DFT results

Si(100)-(2×1) with two F atoms per dimer, one at each end, Al atom (in C5H13AlO; bonded to 2 C and O, and to F of the surface) of reacted AlMe2(OiPr) (turned into C5H13AlFO (with F from the slab, on Si)), adsorption density 0.85 nm⁻² by r²SCAN+rVV10 (remark: other products may be lower) => bond length Al-C 1.95 Å, bond length Al-O 1.96 Å, bond length Al-F (to the surface) 1.74 Å, height above the adsorbate-free surface's top heavy atom 0.6 Å